| Crystal | Space group | System | Method | Result |
|---|---|---|---|---|
| Mn₃Co₅ | Pmm2 | +4.5% biaxial strain in the (001) plane | DFT (r2SCAN) | density of states within about 0.2 eV of the Fermi level 0.857 states/eV per atom; spin polarisation near the Fermi level -17.96 %; largest spin moment on one atom 3.294 μB |
| PbBeZn₂Se₄ | P3m1 | - | hybrid DFT (HSE06) | calculated band gap 1.01 eV |
| SnPt3S4Se4 | P3m1 | at 0.5 GPa | rev-vdW-DF2 | density of states within about 0.4 eV of the Fermi level 0.209 states/eV per atom |
| TiPtSe2Te2 | P3m1 | -1.5% uniaxial strain along [1-100] | r²SCAN+D3(BJ) | density of states within about 0.2 eV of the Fermi level 0.269 states/eV per atom; energy relative to the unstrained cell 1.600 meV/atom; uniaxial stress, positive in tension -1.391 GPa |